When a (001) film of Fe4Ni (about 7 Å thick, with Ru for the outermost Fe) is calculated with DFT-PBE, the net spin moment is 1.38 μB per atom.
When a Pb substitutional on Sn (Pb_Sn) in ZnSnF6 (space group Pm) (substituted fraction x = 1/4) is calculated with DFT-PBE, the lattice parameter a is 4.256 Å, the cell length b is 5.693 Å, the lattice constant c is 5.091 Å, the average of the 6 shortest interatomic distances from the doping site is 2.136 Å and the volume change per atom is 2.076 %.